Calculated properties

compound, symmetry, system, theory, remark, lowest thermodynamically stable charge state [e]
diamond-cubic Ge, Fd-3m, Pd on Ge's site, DD-RSH-CAM, a further charge may be stable; a charge may not be stable; this method missed its lab check, -2
2H-S2W, -, substitutional Au impurity at the W site, DD-RSH-CAM, a charge may not be stable; a lower state may be missing, -2